First-principles data

[RPBE] orthorhombic Y3Cu4Sn4 intermetallic in Immm, #71, (110) face: adsorption energy of whole H2 in RPBE = -0.11 eV